## Sc4Hf4BiAs3 (scandium hafnium bismuth arsenide) (I4mm)
DFT-PBEsol results
E_f: -0.77 eV per atom

## Sc5Si3 (scandium silicide) (P6_3/mcm), As atom occupying a Sc lattice site (AsSc) (8-fold site), 1 out of 20
r²SCAN+SOC results
mean density of states in a window of roughly ±0.4 eV centred on E_F: 0.620 states/eV per atom

## Co (Fm-3m), substitutional Si impurity (SiCo), 1 out of 27
DFT (r2SCAN) results
mean density of states in a window of roughly ±0.4 eV centred on E_F: 0.786 states/eV per atom
near-E_F spin polarization: -69.05 %
maximum site-projected spin moment: 1.829 μB

## half-Heusler PdZrGe (F-43m), Pt atom occupying a Pd lattice site (PtPd), 1 out of 16
GW (G0W0 from PBE) results
calculated widest gap in the density of states around E_F: 0.912 eV
calculated ε(lowest unoccupied) − ε(highest occupied): 0.912 eV

## Ga2In2S3Se3 (R3), Zn atom occupying a Ga lattice site (ZnGa) (site 2 of 2), with 12.5% zinc
WC results
calculated ε(lowest unoccupied) − ε(highest occupied): 0.000 eV

## RhMn2NiSe8 (rhodium manganese nickel selenide) (C2/m)
r²SCAN+rVV10 results
remark: not the ground state
E_f: -0.53 eV per atom

## Ta2NbVO10 (tantalum niobium vanadium oxide) (Pm)
DD-RSH-CAM results
calculated VBM–CBM gap: 4.92 eV

## Pt3SnS2Se6 (Pm), sheet, 1 monolayer
r²SCAN+D3(BJ) results
energy of cleavage: 0.36 J/m^2

## Ni7Al3 (C2/m), neutral Al vacancy (next to 2 Al and 10 Ni), 30-atom cell, Ni-rich
DFT-PBEsol results
ΔE_f: 1.67 eV

## Co2Na5S4Br (Imm2)
r²SCAN0 results
calculated widest gap in the density of states around E_F: 4.682 eV
calculated ε(lowest unoccupied) − ε(highest occupied): 4.682 eV
maximum site-projected spin moment: 2.582 μB

## intermetallic Pd4Pt4Sn (I4/mmm)
DFT-PBEsol results
mean density of states in a window of roughly ±0.4 eV centred on E_F: 1.019 states/eV per atom
excess enthalpy over a mechanical mixture of I4/mmm Pd8Sn and I4/mmm Pt8Sn: 9.324 meV per atom

## Ca2Mg2Cu (R-3m), (11-20) surface, 10.4 Å film
HISS results
calculated VBM–CBM gap: 0.00 eV